Computed values

Q: What does r²SCAN with HSE06 band edges give for an interstitial Ti atom (Tiᵢ) in zinc-blende ZnS (growth conditions chosen to minimise the dopant's formation energy, Ti chemical potential -1.35 eV referenced to the element) (remark: a lower state may be missing; not checked against measurements)?
A: The charge-state +2 formation energy (E_F at the VB maximum) is -0.42 eV, the charge-state +1 formation energy (E_F at the VB maximum) is 1.36 eV and the formation energy with the Fermi level at midgap is 2.96 eV.

Q: What does r²SCAN on r²SCAN+rVV10 geometries give for reacted NF3 (split into FN (on O) and 2 × F (on Zn)) on bare wurtzite ZnO(10-10) (coverage 0.75 per nm²) (remark: other products may be lower)?
A: The adsorbate-induced vacuum level shift relative to the adsorbate-free surface is 0.68 eV.

Q: What does r²SCAN+rVV10 give for the removal of one surface atom as SiCl(g) on initially bare Si₀.₅Ge₀.₅(100)-p(2×2) with buckled dimers after adsorption of 4.9 Cl per nm² (1.23 nm² surface cell) (remark: not checked against measurements; an upper bound; one random arrangement of the alloy)?
A: The ΔE_removal at the most favorable site found, with any ligands drawn from the surface is 4.95 eV.

Task: estimate the PBEsol on HSE06 geometries result for a pair made of a vacancy on the Hf sublattice and a W dopant on a Hf site (V_Hf–W_Hf) in m-HfO₂ (charge -3, spin 1/2, about C1 symmetry, nucleus: Hf with 7 O at 1.92 to 2.32 Å, 3.98 Å from the atom with the most spin).
Answer: spin density integrated over the atom's Voronoi cell 0.003 electrons

Q: What does LAK on r²SCAN geometries give for a Ga atom (bonded to 4 O; 2.78 Å from the defect) at interstitial H (charge +1; as a hydroxyl; nearest metals In at 2.4 Å, In at 2.6 Å, Ga at 2.8 Å, In at 2.8 Å and In at 3.0 Å) in In-Ga-O in the amorphous phase (In:Ga at. ratio 3:1) (remark: such values missed their lab check; a learned potential made the glass; includes a lasting rearrangement of the glass)?
A: The NQCC C_Q for Ga-71 is 26.3 MHz.

Q: What does HSE06 on r²SCAN geometries give for Fe_In at the P core of the 30° Shockley partial dislocation in InP [F-43m] (Burgers vector 1/6⟨112⟩, line along ⟨110⟩, glide plane (111), core structure: glide set, with its core atoms paired along the line, one defect per 16.7 Å of line) (remark: not checked against measurements)?
A: The most stable charge state at the dislocation core with the Fermi level at mid-gap is -1 e, the most stable charge state in the bulk with the Fermi level at mid-gap is -1 e and the 0/-1 charge-state transition energy in the bulk crystal, away from the dislocation, referenced to the bulk valence band edge is 0.62 eV.

Q: What does PBE0-D3(BJ)/SMD//B3LYP-D4 give for the aqueous cleavage of the Si-Si bond of SiH(OH)-Si on an edge of a ten-atom cage cut from silicon and capped with H, as on a (100) face (a cluster model of silicon) by acid hydrolysis with H3O⁺ (3 further explicit waters, etchant at 1 mol/L, direct path with no adduct) (remark: this method missed its lab check; probably too high, as the hydronium must stay beside the bond)?
A: The Gibbs energy of activation at 25 °C taken as the largest increase from the reactants or any preceding minimum is 133.6 kJ mol⁻¹ and the log10 of the reaction rate per bond in 1/s from the Eyring equation at 25 °C with 1 M etchant is -10.6.

Q: What does HSE06 give for an O vacancy near the interface of orthorhombic Hf₀.₅Zr₀.₅O₂(100) on amorphous Al₂O₃ (site bonded to 2 Hf and 2 Zr, 2.8 Å on the orthorhombic Hf₀.₅Zr₀.₅O₂ side of interface 2) (remark: one site in one model)?
A: The total spin magnetization in charge state -2 is 0.00 μ_B and the shortest Hf–Zr separation across the vacancy, charge state -2 is 3.13 angstrom.

Q: What does r²SCAN ΔSCF on r²SCAN+rVV10 geometries give for a C atom (in C5H14OSbSeSi; bonded to 3 H and C) of the adsorbed product of the step O-Sb(OEt)2* + Se(SiMe3)2 → O-Sb(OEt)(Se(SiMe3))* + SiMe3(OEt) (earlier: Sb(OEt)3 binds at O-H and loses OEt as EtOH) on hydroxylated α-cristobalite SiO₂(101) (single silanols, 4.9 OH/nm²) (0.61 nm⁻² coverage) (remark: its lab check passed, but had no case like this; the product may have lower forms; less sure, as electrons probably drifted into a level that the hole pulls down)?
A: The C 1s core-level binding energy (CLBE, from the surface's pre-adsorption vacuum level, aligned to one measured peak) is 290.26 eV.

Task: estimate the ωB97M-V/C-PCM//B3LYP-D4 result for the aqueous cleavage of the Ge-O bond of Ge(GeH3)3-OGeH3 (a cluster model of germanium's native oxide) by H2O2 (keeping its O-O bond) (microsolvated by 3 additional H2O, c(etchant) = 1 mol/L, direct path without an adduct) (remark: this method missed its lab check).
Answer: free energy of the pre-reaction complex with respect to the isolated reactants at 25 °C 28.9 kJ mol⁻¹ and relative Gibbs energy of the post-reaction complex (25 °C, separated reactants as zero) 31.3 kJ mol⁻¹

Task: estimate the PBE0-D3(BJ)//ωB97X-D3(BJ) result for the gas-phase dissociative ionization e⁻ + Zr(OMe)4(PH3) → Zr(OMe)4⁺ + PH3 + 2 e⁻ (remark: not checked against measurements).
Answer: thermodynamic threshold energy at 0 K 8.93 eV

Task: estimate the DD-PBE0 on HSE06 geometries result for a pair made of a Sb dopant on a Sn site and an Al dopant on a Sn site (Sb_Sn–Al_Sn) in rutile SnO₂ [P4₂/mnm] (charge +1, spin 1/2, about C1 symmetry, nucleus: Sn with 6 O at 2.06 to 2.11 Å, 3.67 Å from the atom with the most spin).
Answer: spin density integrated over the atom's Voronoi cell -0.001 electrons

Task: estimate the RPBE at r²SCAN's lattice result for an O dopant on an As site (O_As) in GaAs (charge +1, C3v symmetry, local vibrational mode: the 2nd highest of 2) (remark: may lie within the host's longitudinal optical band).
Answer: vibrational wavenumber in the harmonic approximation using a cell with 64 sites and a single k point 286 cm-1

Task: estimate the r2SCAN result for C on Al's site next to La on Al's site in alpha-Al2O3 [R-3c] (in its lowest form at each charge) (remark: not checked against measurements).
Answer: defect relaxation volume in charge state +1 at E_F = E_VBM 20.2 Å³, charge-state +1 relaxation volume, Fermi level pinned to the conduction band edge 28.2 Å³, strain derivative of the defect formation energy, dE_f/dε, for biaxial tension in the (001) plane, q = +1, E_F at the VBM -412 meV/%, lowest slope of formation energy vs. tensile strain among defect orientations, uniaxial stress along [100], charge +1, Fermi level at the valence band maximum -181 meV/% and max ∂E_form/∂ε for [100] uniaxial stress, tension positive, maximum taken over orientations, charge state q = +1, ε_F = VBM -115 meV/%

Task: estimate the r2SCAN result for a Sc dopant on a Ga site (Sc_Ga) in GaSb (most stable configuration of each charge state) (remark: not checked against measurements).
Answer: V_rel (q = 0) 15.4 Å³, slope of the defect formation energy versus biaxial strain in the (001) plane (tensile positive) for charge state 0 -59 meV/% and strain coefficient of the formation energy for uniaxial stress along [110], tension positive, charge state q = 0 -29 meV/%

Q: What does RPBE-D3(0) on r²SCAN+rVV10 geometries give for one S atom on free-standing graphene with a divacancy whose 4 rim atoms are replaced by N (where it lands) (remark: the spin state depends on the k-mesh)?
A: The total magnetic moment μ_tot (spin contribution) is 0.53 μ_B.

Task: estimate the r²SCAN+rVV10 with PBEsol's Born charges and ε∞ result for Ruddlesden-Popper Sr4Ti3O10 with 2 La for Sr and 2 Sc for Ti in 2 formula units (lowest arrangement found, stress-free, space group P1, the ideal Ruddlesden-Popper cell's axes a ≤ b, single domain at 0 K and fixed strain) (remark: this method missed its lab check; the Ruddlesden-Popper cell can't hold tilts that may lower it; the cell is polar, so this may be a frozen ferroelectric's response).
Answer: average static permittivity ⟨ε_s⟩ 67.3, static relative permittivity along the a axis 95.6, static dielectric constant along b 81.0 and static dielectric tensor component ε_cc 25.2

Q: What does PBEsol ΔSCF on r²SCAN+rVV10 geometries give for a C atom (bonded to 3 H and N; one of 8 alike) of intact adsorbed Hf(NMe2)4 on bare W(110) (coverage 0.88 per nm²) (remark: not checked against measurements; at best metastable, as a reacted form is lower; the hole is probably overscreened in this small cell; a charge-transfer final state, so the main line may lie higher)?
A: The core-level C 1s binding-energy shift (relative to C bonded to 3 H and N in gaseous Hf(NMe2)4, a mean over 8 such atoms, after adding the adsorbate-free surface's work function) is 0.40 eV.

Task: estimate the r²SCAN+rVV10//rev-vdW-DF2 result for CH₃ on Ru(0001) with 1.3 hfac nm⁻² preadsorbed (1.59 nm² cell, hfac: hexafluoroacetylacetonate) (remark: the same calculation in rev-vdW-DF2 missed its lab check on clean surfaces).
Answer: E_ad (negative = bound) -2.49 eV

Task: estimate the r²SCAN+rVV10 result for a zero-bias junction of FE Hf₀.₅Zr₀.₅O₂(001) (Pca2_1) with O-terminated RuO₂(100) on both sides (8 cation planes thick, ordered alloy, rutile RuO2 strained to fit the film, abrupt single-domain model, polarization counted from cubic fluorite, with 1/2 H added for each outermost cation at its top interface, polarized away from the top interface, at the interface that the polarization points toward) (remark: not checked against measurements; the film reconstructed here).
Answer: areal density of Zr(film)–Ru(electrode) contacts 7.6 per nm², d_min(Zr_film–Ru_electrode) 2.93 angstrom and average Zr(film)–Ru(electrode) contact distance 3.22 angstrom

Q: What does G0W0@ωB97X-D3(BJ)//ωB97X-D3(BJ) give for gaseous MoCl4 (name: molybdenum tetrachloride) (remark: not checked against measurements)?
A: The ionization energy of occupied level 1, counted from the highest, degenerate levels grouped is 9.2 eV, the ionization energy of occupied level 2, counted from the highest, degenerate levels grouped is 11.9 eV, the ionization energy of occupied level 3, counted from the highest, degenerate levels grouped is 12.2 eV, the ionization energy of occupied level 4, counted from the highest, degenerate levels grouped is 12.9 eV, the ionization energy of occupied level 5, counted from the highest, degenerate levels grouped is 13.3 eV and the ionization energy of occupied level 6, counted from the highest, degenerate levels grouped is 14.0 eV.

Task: estimate the HSE06//r²SCAN+rVV10 result for an adsorbed S monomer on ML 1T-SnS₂ (remark: the same calculation in r2SCAN+rVV10 missed its lab check on barriers).
Answer: E_d (hopping, easiest direction) 0.856 eV

Task: estimate the LAK with a full core hole on r²SCAN geometries result for an O atom (neighbours Zn at 1.92 Å (which has 4 O), Ga at 1.96 Å (5 O), Zn at 2.05 Å (4 O), Zn at 2.11 Å (4 O)) in Ga-Zn-O in the amorphous phase (Ga:Zn at. ratio 1:5) (quenched, defect-free, sample ID 6, 1 eV broadening applied, energy calibrant: measured ZnO peak) (remark: such values missed their lab check; a learned potential made the glass).
Answer: oxygen K-edge XAS onset (0.25 Mb cross-section threshold) 532.30 eV, O K-edge XAS intensity-weighted average energy (IWAE, 528–548 eV) 538.55 eV, position of the 1st of 4 absorption peaks at the O K edge 535.7 eV, energy of the 2nd of 4 peaks in the O K-edge XANES 540.1 eV, energy position of peak 3 of 4 in the O K-edge absorption spectrum 543.6 eV and O K-edge XANES peak energy (peak 4 of 4) 546.5 eV

Task: estimate the PBEsol on HSE06 geometries result for W on In's site next to a vacancy of In in bixbyite In2O3 [Ia-3] (charge +1, spin 1/2, on the In site with 6 O at a mean 2.18 Å and the In site with 6 O at a mean 2.19 Å, about C1 symmetry) (remark: this charge is never the stable one).
Answer: spin population summed over all In atoms -0.02 electrons, spin population summed over all O atoms 1.02 electrons and spin population summed over all W atoms 0.00 electrons